DFT results

## a single Cu adatom on two layers of pseudomorphic Zn on Cu(100)
r²SCAN+rVV10 results
remark: a lower site may have been missed; the adatom is metastable, as it's lower once it enters or rearranges the surface; the adatom is partly embedded, or the surface buckles under it; probably depends on the cell's size; the added element's arrangement is assumed
adatom–surface-atom exchange energy: -0.343 eV

## single Cu adatom on the Al(111) surface whose outermost layer is one-quarter Pd
r²SCAN+rVV10 results
remark: the adatom is metastable, as it's lower once it enters or rearranges the surface; the adatom is partly embedded, or the surface buckles under it; probably depends on the cell's size; the added element's arrangement is assumed
adatom–surface-atom exchange energy: -0.315 eV

## Co monomer on Ag(100)
r²SCAN+rVV10 results
adatom–surface-atom exchange energy: -0.247 eV

## a single Au adatom on Mo(100)
PBEsol results
adatom–surface-atom exchange energy: 0.143 eV

## Re monomer on Pt(111)
r²SCAN+rVV10 results
remark: the program warned about an electronic state
adatom–surface-atom exchange energy: -1.871 eV

## isolated W adatom on a pseudomorphic Cu monolayer on Ir(111)
r²SCAN+rVV10 results
remark: the adatom is metastable, as it's lower once it enters or rearranges the surface; it's partly embedded in the top layer; the added element's arrangement is assumed
adatom–surface-atom exchange energy: -1.660 eV